Computed values

Hg2STe (R3m) by PBEsol -> density 7.775 g/cm³, mean distance to the nearest neighbour 2.615 Å, lattice constant a 4.384 Å, lattice constant c 21.59 Å, mean distance from the Hg site to its 4 nearest neighbours 2.695 Å
ZrMo2 Laves phase, +1.6% biaxial strain parallel to (001) by r2SCAN -> density 8.483 g/cm³, mean distance to the nearest neighbour 2.824 Å, shortest distance from Mo to its first shell of neighbours 2.681 Å, longest distance from Mo to its first shell of neighbours 2.727 Å, strain normal to the (001) plane -1.845 %; vs experiment: unstrained ZrMo2 (C15 Laves, Fd-3m): density = 8605 kg/m³, or 8.605 g/cm³ (polycrystal, X-ray density)
TaCSi (P3212) by r2SCAN -> density 10.23 g/cm³, mean distance to the nearest neighbour 2.322 Å, lattice constant a 4.596 Å, lattice constant c 5.887 Å, mean distance from the C site to its 10 nearest neighbours 2.531 Å
ScAlO3 (scandium aluminate) (R3m) by PBEsol -> density 3.843 g/cm³, mean distance to the nearest neighbour 1.911 Å, lattice constant a 3.206 Å, lattice constant c 17.46 Å, mean distance from the Sc site to its 6 nearest neighbours 2.118 Å; vs experiment: ScAlO3 (perovskite, Pnma): density = 4.28 g/cm³
Mg3CuO4 (P2/m) by PBE -> density 4.324 g/cm³, mean distance to the nearest neighbour 2.105 Å, lattice constant a 5.192 Å, lattice constant b 3.020 Å, lattice constant c 9.990 Å, β of the conventional cell 100.6 °
VGe3 (Pm-3n) by PBE -> density 6.741 g/cm³, mean distance to the nearest neighbour 2.624 Å, lattice constant a 5.097 Å, mean distance from the V site to its 12 nearest neighbours 2.850 Å
Ga2AlBP4 (Pm) by PBE -> density 3.407 g/cm³, mean distance to the nearest neighbour 2.186 Å, lattice constant a 6.148 Å, lattice constant b 3.694 Å, lattice constant c 6.463 Å, β of the conventional cell 90.17 °
AuInO2 (R-3m) by PBEsol -> density 9.731 g/cm³, lattice constant a 3.314 Å
ZrHf2MoSi8 (C222) by PBE -> density 6.829 g/cm³, mean distance to the nearest neighbour 2.594 Å, lattice constant a 8.529 Å, lattice constant b 8.832 Å, lattice constant c 4.964 Å, mean distance from the Hf site to its 14 nearest neighbours 2.929 Å
TiO2 (titanium dioxide) (P4_2/nmc) by PBE -> density 4.334 g/cm³, mean distance to the nearest neighbour 1.895 Å, lattice constant a 3.394 Å, lattice constant c 5.314 Å, mean distance from the Ti site to its 4 nearest neighbours 1.895 Å; vs experiment: TiO2 (rutile, P42/mnm): density = 4245 kg/m³ (calculated from lattice parameters)
Pb2OF5 (C2/m) by PBEsol -> density 7.019 g/cm³, mean distance to the nearest neighbour 2.102 Å, lattice constant a 9.465 Å, lattice constant b 6.926 Å, lattice constant c 8.475 Å, β of the conventional cell 116.5 °
GaN (gallium nitride) (P-6m2) by PBEsol -> density 6.984 g/cm³, mean distance to the nearest neighbour 2.156 Å, lattice constant a 2.941 Å, lattice constant c 2.657 Å, shortest distance from Ga to another atom 2.156 Å; vs experiment: GaN (zincblende, wurtzite): density = 6.1 g/cm³ (300 K)
In2FBr (P4/mmm) by PBEsol -> density 4.715 g/cm³, mean distance to the nearest neighbour 3.060 Å, lattice constant a 4.328 Å, lattice constant c 6.177 Å, mean distance from the In site to its 6 nearest neighbours 3.070 Å
CaCu2S2 (I4/mmm) by r2SCAN -> density 4.605 g/cm³, mean distance to the nearest neighbour 2.517 Å, lattice constant a 3.657 Å, lattice constant c 12.47 Å, mean distance from the Ca site to its 8 nearest neighbours 3.031 Å
CoGa4 (Im-3m) by PBE -> density 6.464 g/cm³, mean distance to the nearest neighbour 2.415 Å, lattice constant a 5.578 Å, mean distance from the Co site to its 8 nearest neighbours 2.415 Å
MoC (molybdenum monocarbide) (P6_3mc) by PBEsol -> density 7.660 g/cm³, mean distance to the nearest neighbour 2.041 Å, lattice constant a 3.529 Å, lattice constant c 8.682 Å, mean distance from the Mo site to its 4 nearest neighbours 2.057 Å; vs experiment: MoC (phase not stated): density = 9159 kg/m³